Calculated properties

calcite-type AlBO3, (10-14) slab by G₀W₀@r²SCAN, with the vacuum from r²SCAN => G0W0 ionization potential 10.24 eV, electron affinity from one-shot GW 0.81 eV